Computed values

When NaCl-type GaN with 12.5% Zn and 4.17% W substitution on the cation sublattice (no applied stress, one SQS realization with cell contents Ga40Zn6W2N48) is calculated with DFT (PBEsol) (remark: the same calculation in HSE06 missed its lab check), the calculated VBM–CBM gap (counting any defect levels) is 0.86 eV.
When the splitting of Si(OSiH3)(OH)F-OSiH3 (model cluster for SiO2) at its Si–O bond by the HF2⁻ anion together with the NH4⁺ cation in aqueous medium (3 more waters included explicitly, 1 mol dm⁻³ etchant with its components already associated, proceeds associatively) is calculated with LC-ωPBE-D3(BJ)/SMD//B3LYP-D4 (remark: this method missed its lab check; the change with temperature is unreliable), the log10 of the pseudo-first-order Eyring rate constant per bond in s⁻¹ at 80 °C and 1 mol/L preassociated etchant is 4.4.
We ran binary-encounter-Bethe (BEB) theory on G0W0 levels//ωB97X-D3(BJ) on gaseous Sc(SH) (name: (sulfanyl)scandium) (remark: not checked against measurements; a ground state's spin is unsure; spin-contaminated) and found that its kiz (Maxwellian, Te = 2 eV) is 1.8e-15 m³/s, its kiz (Maxwellian, Te = 3 eV) is 7.9e-15 m³/s, its kiz (Maxwellian, Te = 5 eV) is 3.1e-14 m³/s and its kiz (Maxwellian, Te = 10 eV) is 1.1e-13 m³/s.
When the Mn–Sc complex (MnGa–ScGa) in hexagonal gallium nitride (charge -1, spin 5/2, about Cs symmetry, nucleus: Ga with 4 N at 1.90 to 1.96 Å, 3.18 Å from the atom with the most spin, mean of 2 alike) is calculated with HSE06 hybrid DFT (remark: the isotropic part lacks core polarization), the Fermi contact term for ⁶⁹Ga is 8.17 MHz and the dipolar hyperfine coupling T(⁶⁹Ga) (A∥ = A_iso + 2T) is 0.55 MHz.
When a loss peak (mostly the O-H stretch of OH bonded to Ga) in the infrared difference spectrum (after less before, reacting groups only, field normal to the surface, 20 cm-1 line width) of the step O-H* + TiCl4 → O-TiCl3* + HCl on amorphous InGaZnO4 slab bearing 6.9 OH per square nanometer of surface (1.2 nm² per periodic cell) is calculated with r2SCAN+rVV10 (remark: not checked against measurements; one small patch, and a learned potential made the glass; the product may have lower forms), the IR intensity loss per cell (equivalent single line of the same peak height) is 7.9 km/mol.
When a C atom (in C13H17HfO; bonded to 3 C and Hf; one of 2 alike) of reacted Hf(MeCp)2Me(OMe) (split into C13H17HfO (on Mo and O) and CH3 (on Mo)) on Mo(110)-(2×1)-O (θ = 1/2, 3-fold hollow sites) (surface coverage 0.55 nm⁻²) is calculated with r2SCAN ΔSCF on r2SCAN+rVV10 geometries (remark: its lab check passed, but had no case like this; other products may be lower), the C 1s BE (vs. EF, one-point calibration to experiment) is 284.97 eV.
We ran r2SCAN+rVV10 on the reaction O-H* + BEt3 → O-BEt2* + C2H6 (first ligand exchange) on hydroxylated α-Al2O3(0001) with 15.3 bridging OH per nm² (A_cell = 1.37 nm²) (remark: other bonds change too) and found that its change in the slab's outward dipole per supercell on going from the initial surface to the saddle point is -0.49 e Å, its top of the slab's occupied states referenced to vacuum after the step once any gaseous product has left is -5.71 eV, its slab LUMO energy relative to vacuum after the reaction step (any gaseous product removed) is -0.78 eV and its outward dipole of the supercell after the reaction and removal of any gaseous by-product, minus that of the pre-reaction surface is -0.20 e Å.
We ran r2SCAN meta-GGA on interstitial O near the interface of amorphous Al2O3 on β-Ga2O3(-201) (0.7 Å into the β-Ga2O3 from interface 1, bonded to 1 Al + 1 Ga + 1 O at charge +1, bonded to 3 Al at charge -2) (remark: one site in one model; shallow levels aren't counted; the defect moves or rebonds away from this site; its depth differs with its charge) and found that its most stable charge state q with Fermi level at the valence-band maximum of β-Ga2O3 is 1 e and its stable charge with the Fermi level at the CBM of β-Ga2O3 is -2 e.